Crystal	Symmetry	Case	Theory	Remark	Result
Nb11W	Immm, no. 71	under uniaxial strain of +1.5% in the [010] direction	DFT-HSE06	-	average DOS within approximately ±0.4 eV of the Fermi level 1.108 states/eV per atom
Ni5Ag2Sn	I4/mmm	on the lattice of Ni5Cu2Sn	DFT-PBEsol	-	mean nearest-neighbor separation 2.487 Å; average nearest-neighbor distance at the 12-coordinate Ag site 2.575 Å
Cs2PbZn2S4	C2/m, no. 12	biaxial ε_∥ = +0.8%, (001) plane	SCAN	-	CBM effective mass 0.50 m_e
Hf3FeRh2	P4/mmm	+1.2% biaxial strain in the (001) plane	MACE-MPA-0 (machine-learned potential)	-	strain energy 2.131 meV atom⁻¹; half-trace of the in-plane stress tensor (compression negative) 1.725 GPa
PbSiC2	Pmm2, no. 25	in the unit cell of SnSiC2	DFT (LDA)	-	average DOS within approximately ±0.2 eV of the Fermi level 0.304 states/eV per atom
TaTiCo4Al2	P4/mmm	-	DFT (LDA)	-	magnetic moment 0.23 μB/atom
AgSn	R-3m, no. 166	-	PBEsol+D3(BJ)	doubtful: it includes the strain energy of another functional's geometry	energy relative to the CsCl-type phase -62.70 meV atom⁻¹
GeSi3C3Sn	P3m1, no. 156	-	M06-SX	-	average DOS within approximately ±0.4 eV of the Fermi level 0.078 states/eV per atom